Computed values

Crystal & Symmetry & Case & Functional & Remark & ¹⁷⁷Hf Fermi contact hyperfine interaction [MHz] & Axial part (A∥ − A$_{iso}$)/2 of the ¹⁷⁷Hf hyperfine tensor [MHz] \\
\hline
monoclinic HfO$_{2}$ & P2$_{1}$/c & Sr-for-Hf substitution, charge -1, spin 1/2, about C1 symmetry, nucleus: Hf with 7 O at 2.04 to 2.21 Å, 3.09 Å from the atom with the most spin & DD-PBE0 on HSE06 geometries & this charge is never the stable one; the isotropic part lacks core polarization & -6.57 & -0.28 \\
hafnon (HfSiO$_{4}$) & - & La–P defect pair (La$_{\mathrm{Hf}}$–P$_{\mathrm{Si}}$), charge -1, spin 1/2, about C1 symmetry, nucleus: Hf with 8 O at 2.11 to 2.27 Å, 3.68 Å from the atom with the most spin & r²SCAN on HSE06 geometries & this charge is never the stable one; the isotropic part lacks core polarization & 5.90 & 0.50 \\
ordered Hf$_{0.5}$Zr$_{0.5}$O$_{2}$ & Pc & N–Y defect pair (N$_{\mathrm{O}}$–Y$_{\mathrm{Zr}}$), polar orthorhombic phase, Hf and Zr in alternate (001) planes, charge +3, spin 1/2, on the O site with 1 Hf and 2 Zr at a mean 2.11 Å, about C1 symmetry, nucleus: Hf with 6 O at 1.98 to 2.24 Å and 1 N at 2.25 Å, 2.25 Å from the atom with the most spin & PBEsol on HSE06 geometries & the isotropic part lacks core polarization & -8.38 & 5.03 \\
α-Al$_{2}$O$_{3}$ & - & Cl–Hf defect pair (Cl$_{\mathrm{O}}$–Hf$_{\mathrm{Al}}$), charge +1, spin 1/2, about C1 symmetry, nucleus: Hf with 5 O at 2.00 to 2.22 Å and 1 Cl at 2.37 Å, part of the defect and with the most spin & DD-PBE0 on HSE06 geometries & hardly checked against measurements for such a metal; the orbital term is left out, and may be large; the isotropic part lacks core polarization & -77.0 & -18.2 \\